Computed values

Formula, Symmetry, System, Theory, Remark, ΔE relative to P4/nmm [meV/atom]
In2AsSb, P4/nmm, started as Pmmn, PBEsol, -, 0.00
B2 ruthenium monosilicide, -, -, LDA, doubtful: it includes the strain energy of another functional's geometry, -191.3
NiCo, "R-3m, no. 166", -, SCAN, doubtful: it includes the strain energy of another functional's geometry, 18.61
tin(II) sulfide, "Pmn21, no. 31", -, PBEsol, doubtful: it includes the strain energy of another functional's geometry, -93.83
sodium hydrogen selenide, "C2/m, no. 12", -, HSE06+D3(BJ), doubtful: it includes the strain energy of another functional's geometry, 52.10
tungsten carbide, "P63/mmc, no. 194", -, RPA@r²SCAN, -, -226.6
dizirconium silicide, "P-62m, no. 189", -, PET-MAD-S 1.6 (machine-learned potential), -, -68.94